Calculated properties

interstitial hydrogen in amorphous indium hafnium zinc oxide (In:Hf:Zn = 3:1:2), averaged over samples | r²SCAN + transition-state theory (remark: a learned potential made the glass; the activation energy is too high, to judge by measurements on In-Ga-Zn oxides) | log10 of the effective defect diffusivity in cm²/s at 100 °C, Fermi level at the conduction band minimum, including trapping at charge -1: -18.6 | log10 of the effective defect diffusivity in cm²/s at 200 °C, Fermi level at the conduction band minimum, including trapping at charge -1: -15.0 | log10 of the effective defect diffusivity in cm²/s at 300 °C, Fermi level at the conduction band minimum, including trapping at charge -1: -12.7 | log10 of the effective defect diffusivity in cm²/s at 400 °C, Fermi level at the conduction band minimum, including trapping at charge -1: -11.1
interstitial H in amorphous Ga-Zn oxide (Ga:Zn = 5:1), mean over samples | HISS + transition-state theory with r²SCAN prefactors (remark: a learned potential made the glass; the activation energy is too high, to judge by measurements) | log10 of the defect diffusivity in cm²/s, charge +1, 100 °C: -20.5
hydrogen interstitial defect in a-In-Sn-O, In/Sn = 9/1, S1 (153-atom structural model) | HISS + transition-state theory with r²SCAN prefactors (remark: a learned potential made the glass; the activation energy is too high, to judge by measurements on In-Ga-Zn oxides) | log10 of the defect diffusivity in cm²/s, charge +1, 100 °C: -20.5 | log10 of the defect diffusivity in cm²/s, charge +1, 200 °C: -16.3 | log10 of the defect diffusivity in cm²/s, charge +1, 300 °C: -13.4 | log10 of the defect diffusivity in cm²/s, charge +1, 400 °C: -11.5
interstitial hydrogen in amorphous indium gallium zinc oxide (In:Ga:Zn = 3:2:1), S2 (174-atom structural model) | HSE06 + transition-state theory with r²SCAN prefactors (remark: a learned potential made the glass; the activation energy is too high, to judge by measurements) | log10 of the effective defect diffusivity in cm²/s at 100 °C, Fermi level at the conduction band minimum, including trapping at charge -1: -15.2
V_O in a-In-Ga-Zn-O (In:Ga:Zn = 2:1:2), averaged over samples | HISS + transition-state theory with r²SCAN prefactors (remark: a learned potential made the glass; not checked against measurements) | log10 of the effective defect diffusivity in cm²/s at 100 °C, Fermi level at the conduction band minimum, including trapping at charge 0: -24.5 | log10 of the effective defect diffusivity in cm²/s at 200 °C, Fermi level at the conduction band minimum, including trapping at charge 0: -19.5
interstitial H in amorphous In-Ga oxide (In:Ga = 1:2), 180-atom sample no. 8 | HISS + transition-state theory with r²SCAN prefactors (remark: a learned potential made the glass; the activation energy is too high, to judge by measurements) | log10 of the defect diffusivity in cm²/s, charge +1, 100 °C: -25.1 | log10 of the defect diffusivity in cm²/s, charge +1, 200 °C: -19.9 | log10 of the defect diffusivity in cm²/s, charge +1, 300 °C: -16.5 | log10 of the defect diffusivity in cm²/s, charge +1, 400 °C: -14.1